Co₈Fe₂NbW (P4̄m2), superlattice with 1/1 periodicity; PET-OMat-S (machine-learned potential); arithmetic mean of the Voigt and Reuss shear moduli 72.24 GPa; VRH Young's modulus 189.9 GPa; Poisson's ratio (Hill) 0.314; longitudinal acoustic velocity (polycrystalline average) 5.178 km/s; speed of sound (shear waves, polycrystal) 2.694 km/s; Debye temperature from elastic constants 392.5 K
Cu₂MgSe₄Sn (P4̄2m); MACE-MPA-0 (machine-learned potential); arithmetic mean of the Voigt and Reuss shear moduli 18.27 GPa; VRH Young's modulus 48.99 GPa; C11 64.03 GPa; C12 44.65 GPa; C13 43.27 GPa; C33 70.55 GPa
AlCoGaSc₄Zn (R3m), superlattice with 1/1 periodicity; SevenNet-0 (machine-learned potential); arithmetic mean of the Voigt and Reuss shear moduli 18.50 GPa; VRH Young's modulus 51.26 GPa; frequency of the highest optical mode at Γ in the computed cell 243.0 1/cm; Poisson's ratio (Hill) 0.385; longitudinal acoustic velocity (polycrystalline average) 4.644 km/s; speed of sound (shear waves, polycrystal) 2.006 km/s
Pt₃RuZn (P2/c), superlattice with 2/2 periodicity; SevenNet-0 (machine-learned potential); arithmetic mean of the Voigt and Reuss shear moduli 39.04 GPa; VRH Young's modulus 110.0 GPa; Poisson's ratio (Hill) 0.409; longitudinal acoustic velocity (polycrystalline average) 3.917 km/s; speed of sound (shear waves, polycrystal) 1.539 km/s; Debye temperature from elastic constants 209.9 K
MoCoRhGa (P4/mmm), 2 + 2 superlattice; PET-OMat-S (machine-learned potential); arithmetic mean of the Voigt and Reuss shear moduli 55.44 GPa; VRH Young's modulus 152.2 GPa; Poisson's ratio (Hill) 0.372; longitudinal acoustic velocity (polycrystalline average) 5.212 km/s; speed of sound (shear waves, polycrystal) 2.352 km/s; Debye temperature from elastic constants 331.1 K
ordered RuCoCuAl₀.₅Ga₀.₅ (P4mm), superlattice with 1/1 periodicity; DFT-r2SCAN (remark: doubtful); arithmetic mean of the Voigt and Reuss shear moduli 80.15 GPa; VRH Young's modulus 211.5 GPa; C11 239.6 GPa; C12 179.9 GPa; C13 167.8 GPa; C33 246.9 GPa
ordered Si₀.₅Ge₀.₅SeS (P1), superlattice with 1/1 periodicity; PET-MAD-S 1.6+D3(BJ) (machine-learned potential); arithmetic mean of the Voigt and Reuss shear moduli 9.90 GPa; VRH Young's modulus 24.89 GPa; frequency of the highest optical mode at Γ in the computed cell 529.8 1/cm; Poisson's ratio (Hill) 0.257
AgAlCuFeS₄ (I4̄), superlattice with 1/1 periodicity; SevenNet-l3i5 (machine-learned potential) (remark: not the ground state); arithmetic mean of the Voigt and Reuss shear moduli 18.50 GPa; VRH Young's modulus 50.62 GPa; C11 80.80 GPa; C12 58.51 GPa; C13 55.03 GPa; C33 79.16 GPa
FeMnNi₃Pt (Pmmm), superlattice with 1/1 periodicity; PET-OMat-S (machine-learned potential); arithmetic mean of the Voigt and Reuss shear moduli 68.12 GPa; VRH Young's modulus 180.8 GPa; Poisson's ratio (Hill) 0.327; longitudinal acoustic velocity (polycrystalline average) 4.947 km/s; speed of sound (shear waves, polycrystal) 2.508 km/s; Debye temperature from elastic constants 362.4 K
B₄VW (Pmma), superlattice with 2/2 periodicity; PET-MAD-S 1.6 (machine-learned potential); arithmetic mean of the Voigt and Reuss shear moduli 167.4 GPa; VRH Young's modulus 411.2 GPa; Poisson's ratio (Hill) 0.229; longitudinal acoustic velocity (polycrystalline average) 7.140 km/s; speed of sound (shear waves, polycrystal) 4.235 km/s; Debye temperature from elastic constants 691.2 K
GdPd₂Zr₂ (I4/mmm); PET-OMat-S (machine-learned potential); arithmetic mean of the Voigt and Reuss shear moduli 31.98 GPa; VRH Young's modulus 86.51 GPa; C11 150.1 GPa; C12 65.80 GPa; C13 76.75 GPa; C33 141.1 GPa
AuHfSc₂ (P4/mmm); PET-OMat-S (machine-learned potential); arithmetic mean of the Voigt and Reuss shear moduli 36.26 GPa; VRH Young's modulus 94.84 GPa; C11 129.1 GPa; C12 53.33 GPa; C13 70.33 GPa; C33 96.42 GPa
AgPtCu2 (P2/m), 1 + 1 superlattice; PET-OMat-S (machine-learned potential); arithmetic mean of the Voigt and Reuss shear moduli 47.15 GPa; VRH Young's modulus 128.0 GPa; Poisson's ratio (Hill) 0.357; longitudinal acoustic velocity (polycrystalline average) 4.138 km/s; speed of sound (shear waves, polycrystal) 1.950 km/s; Debye temperature from elastic constants 268.6 K
Co₂InS₂ (I4/mmm); SevenNet-0 (machine-learned potential); arithmetic mean of the Voigt and Reuss shear moduli 14.51 GPa; VRH Young's modulus 39.24 GPa; C11 81.33 GPa; C12 51.52 GPa; C13 34.27 GPa; C33 40.22 GPa
MoWCoNi (P4/nmm), 1 + 1 superlattice; SevenNet-l3i5 (machine-learned potential); arithmetic mean of the Voigt and Reuss shear moduli 49.43 GPa; VRH Young's modulus 139.8 GPa; Poisson's ratio (Hill) 0.414
ordered Al₀.₅Ga₀.₅N (P3m1), superlattice with 3/3 periodicity; DFT-r2SCAN; arithmetic mean of the Voigt and Reuss shear moduli 120.9 GPa; VRH Young's modulus 302.9 GPa; Poisson's ratio (Hill) 0.253; empirically estimated Vickers hardness 18.26 GPa; longitudinal acoustic velocity (polycrystalline average) 8.780 km/s; speed of sound (shear waves, polycrystal) 5.050 km/s
Ta2GaC (R3m); PET-MAD-S 1.6 (machine-learned potential); arithmetic mean of the Voigt and Reuss shear moduli 98.57 GPa; VRH Young's modulus 247.9 GPa; C11 280.7 GPa; C12 99.18 GPa; C13 117.9 GPa; C33 306.8 GPa
zinc-blende NSc; DFT-r2SCAN; arithmetic mean of the Voigt and Reuss shear moduli 47.39 GPa; VRH Young's modulus 128.5 GPa; C11 180.5 GPa; C12 132.4 GPa; C44 74.37 GPa; Poisson's ratio (Hill) 0.356
Ir2SnGe (Pmma), 1 + 1 superlattice; PET-MAD-S 1.6 (machine-learned potential); arithmetic mean of the Voigt and Reuss shear moduli 63.13 GPa; VRH Young's modulus 168.3 GPa; Poisson's ratio (Hill) 0.333; longitudinal acoustic velocity (polycrystalline average) 4.351 km/s; speed of sound (shear waves, polycrystal) 2.176 km/s; Debye temperature from elastic constants 277.7 K
AsSbSe₂U₂ (P2₁/m), superlattice with 2/2 periodicity; SevenNet-0 (machine-learned potential); arithmetic mean of the Voigt and Reuss shear moduli 29.74 GPa; VRH Young's modulus 78.45 GPa; Poisson's ratio (Hill) 0.319; longitudinal acoustic velocity (polycrystalline average) 3.373 km/s; speed of sound (shear waves, polycrystal) 1.739 km/s; Debye temperature from elastic constants 202.7 K
RhTi₄Zn (P4/mmm), superlattice with 1/1 periodicity; PET-MAD-S 1.6 (machine-learned potential); arithmetic mean of the Voigt and Reuss shear moduli 58.30 GPa; VRH Young's modulus 151.1 GPa; Poisson's ratio (Hill) 0.296; longitudinal acoustic velocity (polycrystalline average) 5.632 km/s; speed of sound (shear waves, polycrystal) 3.032 km/s; Debye temperature from elastic constants 402.5 K
CoInNiPdSb (Pmm2), superlattice with 1/1 periodicity; PET-OMat-S (machine-learned potential); arithmetic mean of the Voigt and Reuss shear moduli 45.49 GPa; VRH Young's modulus 121.6 GPa; Poisson's ratio (Hill) 0.336; longitudinal acoustic velocity (polycrystalline average) 4.500 km/s; speed of sound (shear waves, polycrystal) 2.236 km/s; Debye temperature from elastic constants 291.6 K
ZrHfSi2 (Pmn21); PET-MAD-S 1.6 (machine-learned potential); arithmetic mean of the Voigt and Reuss shear moduli 89.85 GPa; VRH Young's modulus 220.4 GPa; frequency of the highest optical mode at Γ in the computed cell 401.2 1/cm; Poisson's ratio (Hill) 0.226; longitudinal acoustic velocity (polycrystalline average) 5.702 km/s; speed of sound (shear waves, polycrystal) 3.391 km/s
ordered PbSe₀.₅S₀.₅ (R3̄m), superlattice with 1/1 periodicity; optB86b-vdW; arithmetic mean of the Voigt and Reuss shear moduli 30.70 GPa; VRH Young's modulus 77.88 GPa; Poisson's ratio (Hill) 0.269; longitudinal acoustic velocity (polycrystalline average) 3.507 km/s; speed of sound (shear waves, polycrystal) 1.973 km/s; Debye temperature from elastic constants 216.1 K
Ir2SiGeP2 (Pm), 1 + 1 superlattice; DFT-r2SCAN; arithmetic mean of the Voigt and Reuss shear moduli 133.4 GPa; VRH Young's modulus 325.6 GPa; Poisson's ratio (Hill) 0.220; longitudinal acoustic velocity (polycrystalline average) 6.182 km/s; speed of sound (shear waves, polycrystal) 3.705 km/s; Debye temperature from elastic constants 488.7 K
Cu₃MoNi₃Ta (P6̄m2), superlattice with 1/1 periodicity; MACE-MPA-0 (machine-learned potential); arithmetic mean of the Voigt and Reuss shear moduli 57.98 GPa; VRH Young's modulus 156.8 GPa; C11 244.9 GPa; C12 152.4 GPa; C13 121.8 GPa; C33 309.1 GPa
CuGe₂Sr (Cmcm); PET-MAD-S 1.6 (machine-learned potential); arithmetic mean of the Voigt and Reuss shear moduli 41.77 GPa; VRH Young's modulus 103.8 GPa; frequency of the highest optical mode at Γ in the computed cell 244.9 1/cm; Poisson's ratio (Hill) 0.242; longitudinal acoustic velocity (polycrystalline average) 4.536 km/s; speed of sound (shear waves, polycrystal) 2.646 km/s
AgAuIn4 (P4/nbm), 1 + 1 superlattice; PET-MAD-S 1.6 (machine-learned potential); arithmetic mean of the Voigt and Reuss shear moduli 13.35 GPa; VRH Young's modulus 37.07 GPa; Poisson's ratio (Hill) 0.388; longitudinal acoustic velocity (polycrystalline average) 2.788 km/s; speed of sound (shear waves, polycrystal) 1.191 km/s; Debye temperature from elastic constants 142.0 K
ordered Cd₀.₅Hg₀.₅Se (P4̄m2), superlattice with 3/3 periodicity; DFT-PBEsol; arithmetic mean of the Voigt and Reuss shear moduli 14.70 GPa; VRH Young's modulus 40.30 GPa; Poisson's ratio (Hill) 0.370; longitudinal acoustic velocity (polycrystalline average) 3.236 km/s; speed of sound (shear waves, polycrystal) 1.468 km/s; Debye temperature from elastic constants 161.0 K
As₂BaNiW (I4̄m2); SevenNet-0 (machine-learned potential); arithmetic mean of the Voigt and Reuss shear moduli 13.26 GPa; VRH Young's modulus 36.90 GPa; C11 77.93 GPa; C12 70.89 GPa; C13 49.21 GPa; C33 53.17 GPa
CoIn₄Rh (Pmmm), superlattice with 1/1 periodicity; SevenNet-0 (machine-learned potential); arithmetic mean of the Voigt and Reuss shear moduli 20.78 GPa; VRH Young's modulus 57.97 GPa; Poisson's ratio (Hill) 0.395; longitudinal acoustic velocity (polycrystalline average) 3.791 km/s; speed of sound (shear waves, polycrystal) 1.581 km/s; Debye temperature from elastic constants 194.0 K
InBiTe2 (R-3m); N12; arithmetic mean of the Voigt and Reuss shear moduli 19.96 GPa; VRH Young's modulus 48.91 GPa; C11 61.33 GPa; C12 14.31 GPa; C13 20.65 GPa; C33 37.49 GPa